Computed values

| Formula | Space group | System | Method | Remark | Result |
|---|---|---|---|---|---|
| ScCdGa | P6̄m2 | - | MACE-MPA-0 (machine-learned potential) | - | ΔEf -0.38 eV atom⁻¹ |
| Sc₄PtNi₂Ge | R3̄m | - | PBEsol | - | C33 198.1 GPa; C44 40.59 GPa; polycrystalline Poisson's ratio ν (Hill average) 0.345; longitudinal wave velocity of the polycrystalline aggregate 4.992 km/s; transverse acoustic velocity vT in polycrystalline form 2.428 km/s; θD from the mean sound velocity 319.1 K |
| Ti₂Fe₂Rh₂AlGa | P4̄m2 | - | PBEsol | - | ΔEf -0.74 eV atom⁻¹ |
| TaNbSn₄ | I422 | - | TM | - | density of states within about 0.2 eV of the Fermi energy 0.588 states/eV per atom |
| VO | R3̄m | input structure in space group C2/m | HSE06 | - | density of states within about 0.4 eV of the Fermi energy 0.493 states/eV per atom; energy per atom referenced to the R3̄m structure 1.01 meV per atom |
| CrNiSi | Pnma | up-up-down-down antiferromagnetic order | r2SCAN | doubtful | volume per atom 12.5 Å3/atom |
| In₃Ga₄Sb₄As₃ | R3m | - | OFR2 | - | calculated E_gap 0.00 eV |
| Rb₃NbO₄ | I4̄2m | (100) in-plane biaxial strain of +3% | SevenNet-l3i5+D3(BJ) (machine-learned potential) | - | strain-induced change in total energy 4.277 meV per atom; avg. in-plane stress (+ = tension) 0.944 GPa |
| Mg₂La₃YO₈ | Amm2 | - | DD-r²SCANH | - | calculated smallest direct gap 4.888 eV; median photon energy hν for optical transitions 10.33 eV |
| TiCoCuNi | F4̄3m | - | HSE06 | - | calculated E_gap 0.00 eV |
| ZrS₃ | Cmcm | uniaxial ε_[001] = +1.5%, ε⊥ = 0 | rev-vdW-DF2 | - | average electron effective mass 0.80 m0 |
| ZnCdTe₂ | P4̄m2 | ε_[110] = +3%, uniaxial | PET-OMat-S (machine-learned potential) | - | volume per atom 33.1 Å3/atom |
| HfZr₂S₃Se₃ | R3 | - | HSE06+D3(BJ) | - | calculated smallest direct gap 2.053 eV; median photon energy hν for optical transitions 4.740 eV |
| C₁₄H₁₈Ag₂Cl₄N₂ | C2/m | (001) in-plane biaxial strain of -3% | HSE06+D3 | - | longest N–X distance (X = first-shell neighbor) 1.346 angstrom; (001) out-of-plane strain 1.694 % |
| Ti2Mn2Rh2AlGe | P-4m2 | - | HSE06 | - | volume per atom 13.2 Å3/atom |
| Ti₂SnSe₆ | P3̄1m | strained +3.6% in shear between [112̄0] and [11̄00] | LDA+SOC | - | density of states within about 0.2 eV of the Fermi energy 0.382 states/eV per atom |